Computed values

Task: estimate the HISS result for an H-occupied O vacancy in amorphous Sn-Zn oxide with Sn:Zn = 1:1 (site mean) (remark: a learned potential made the glass; not checked against measurements; leaves out levels buried in the valence band, so may be too shallow; some of its traps are shallow in r2SCAN, and may ionise in a larger cell).
Answer: filled Kohn-Sham defect level relative to the conduction band minimum, charge -1 -1.51 eV

Task: estimate the r2SCAN meta-GGA result for an O vacancy in amorphous In-Hf oxide (In:Hf = 5:1) (mean over sites) (remark: a learned potential made the glass; probably too shallow; leaves out levels buried in the valence band, so may be too shallow; some of its traps are shallow in r2SCAN, and may ionise in a larger cell).
Answer: filled Kohn-Sham defect level relative to the conduction band minimum, charge 0 -0.63 eV